We ran ωB97M-V//r2SCAN+rVV10 on the reaction O-H* + HfCl4 → O-HfCl3* + HCl at a full inhibitor layer of benzenethiol (bound by PhSH + OH* → C6H5S* + H2O; 4.2 per nm²) on amorphous HfO2 with 6.7×10¹⁴ OH/cm² (1.19 nm² cell) (remark: not checked against measurements; one patch of a glass that a learned potential made; other bonds change too) and found that its reaction energy (from the separated reactants to the separated products) is 0.21 eV.